Computed values

At the PBEsol level, wurtzite InN (space group P63mc) (+3.6% shear strain between [1-100] and [11-20]) shows a theoretical band gap of 0.0 eV. As measured, unstrained InN (wurtzite, P63mc) has a band gap of 0.7 eV (298 K, approximate).
At the PBEsol level, rhombohedral Cd5 Se3 Te2 (space group #160) (-1.5% [0001] uniaxial strain) shows a volume of 30 A^3/atom.
According to HLE17, tetragonal barium iridium germanide (BaIrGe) (space group #129) (+1.5% (001) biaxial strain) has a DOS within ~0.2 eV of EF of 0.688 states/eV per atom.
At the Stillinger-Weber (force field) level, trigonal Cd1 S3 Te1 Zn3 (space group #156) (+0.75% [1-100] uniaxial strain) shows an energy relative to the unstrained structure of 0.476 meV/atom and a tension-positive uniaxial stress of 0.871 GPa.
According to r2SCAN, cubic nickel aluminum arsenide (NiAlAs) (space group #216) (lattice parameters set to NiAlP values) (remark: without LO-TO splitting) has a top zone-centre optical mode of 337 1/cm.
According to PBEsol, tetragonal intermetallic AlLaZnIn2 (space group #119) (remark: without LO-TO splitting) has a top zone-centre optical mode of 251 1/cm.
At the LDA level, hexagonal intermetallic VCrIr3Co3 (space group #187) shows a DOS within ~0.2 eV of EF of 0.957 states/eV per atom, a maximum site-projected spin moment of 0.002 Bohr magnetons and an electron spin polarization in an energy window around EF of -4.39 %.
At the PBEsol level, SrSn4Se5 (space group Immm) (-3% uniaxial strain along [010], other dimensions held) shows a lowest zone-centre optic mode frequency (negative when imaginary) of 41.01 1/cm.
At the AM05 level, CaWO4 (space group I41/a) shows a theoretical minimum direct band gap of 3.977 eV.
According to HISS+SOC, trigonal strontium silver selenide (SrAg2Se2) (space group #164) has a theoretical band gap of 1.8 eV.
According to PBEsol, tetragonal Ge1 O8 Si1 Zr2 (space group #119) (+2% (110) biaxial strain) has a static εr of 15.
According to PET-MAD-S 1.6 (machine-learned potential), tetragonal intermetallic NbRuCu (space group #107) has a volume of 14 A^3/atom.
According to PBEsol, SrAgSeCl (space group P4/nmm) (on the lattice of SrAgTeCl) has a lowest zone-centre optic mode frequency (negative when imaginary) of 14.21 1/cm.
According to BEEF-vdW, MgZr4Ag (space group P4/mmm) (on the lattice of MgZr4Cu) has a DOS within ~0.2 eV of EF of 1.015 states/eV per atom.
According to mBEEF, cubic intermetallic TiAgZn2 (space group #225) has a DOS within ~0.2 eV of EF of 0.595 states/eV per atom and a ⟨vF⟩ of 3.513 10⁵ m/s.
According to rVV10, monoclinic Ba2 H2 I2 O1 S1 (space group #8) (lattice parameters set to H2Pb2SOI2 values) (remark: without LO-TO splitting) has a top zone-centre optical mode of 3603 1/cm.
At the PBEsol level, rhombohedral silver magnesium mercury fluoride (Ag2MgHgF6) (space group #148) shows a lowest zone-centre optic mode frequency (negative when imaginary) of 29.80 1/cm.
According to SCAN, tetragonal intermetallic Mg3Pt2Au (space group #123) (+1.5% (110) biaxial strain) has a DOS within ~0.2 eV of EF of 0.227 states/eV per atom.
According to r2SCAN, monoclinic Cd4 Se1 Te3 (space group #6) (-1% (001) biaxial strain) (remark: without LO-TO splitting) has a top zone-centre optical mode of 175 1/cm.
At the PBEsol level, orthorhombic intermetallic Ta7Mo (space group #65) (-0.8% (010) biaxial strain) shows a lowest zone-centre optic mode frequency (negative when imaginary) of 98.46 1/cm.
At the r2SCAN level, monoclinic magnesium lithium thallium selenide (Mg2LiTlSe4) (space group #8) shows a volume of 27 A^3/atom.
According to r2SCAN, AgHg2GaTe4 (space group I-42m) (on the lattice of AgCd2GaTe4) has a mean nearest-neighbour distance of 2.712 Å and an avg. NN distance at the Hg site (4 neighbors) of 2.838 Å.
According to r2SCAN, Tl2VF6 (space group Fm-3m) (+1.6% uniaxial strain along [111], other dimensions held) (remark: doubtful: the cells may be in different spin or electronic states, so their differences needn't come from the stated change; without LO-TO splitting) has a top zone-centre optical mode of 593 1/cm.
According to HSE06, hexagonal lanthanum palladium arsenide (LaPdAs) (space group #194) has a heat of formation of -1.5 eV/atom.